Simulation summary

formula & space group & case & method & remark & result \\
\hline
Sc$_4$AuSe$_3$ & P2/c, monoclinic & (110) facet, t$_{film}$ = 9.8 Å & DFT-r2SCAN & - & γ$_{surf}$ 1.11 J/m² \\
BaPdSi3 & I4mm & Sb substituting for Si (5-fold site), 1 in 15 & HSE12s & - & D(E) averaged from about 0.4 eV below to about 0.4 eV above E$_F$ 0.292 states/eV per atom \\
ordered Mo$_{0.125}$W$_{0.875}$N & Imm2, orthorhombic & - & PET-OMat-S (machine-learned potential) & - & average volume per atom 10.3 Å3/atom \\
Y$_8$ON$_5$ & Cmmm, orthorhombic & - & DFT-PBEsol & doubtful: it relaxed to a cell whose proportions differ from the given one's by over 8% & enthalpy of formation -1.76 eV atom⁻¹ \\
Mg$_2$Pd & I4$_1$/amd, tetragonal & neutral V$_{Pd}$, simulation box of 48 atoms & DFT-r2SCAN & - & average outward breathing displacement of the defect's nearest neighbours 0.018 angstrom; max. displacement of host atoms 0.212 angstrom \\
Zr$_6$RuSi$_2$ & P$\bar{6}$2m, hexagonal & - & DFT-r2SCAN & - & enthalpy of formation -0.61 eV atom⁻¹ \\
ordered In$_{0.5}$Ga$_{0.5}$Te & P$\bar{3}$m1, trigonal & nanosheet, 2L & DFT (LDA) & - & calculated energy gap 0.78 eV \\
Ag$_5$ZnIn & P4/mmm, tetragonal & neutral In$_{i}$, simulation box of 28 atoms & DFT-r2SCAN & doubtful: a label or description may not fit the structure that was computed & max. displacement of host atoms 2.910 angstrom \\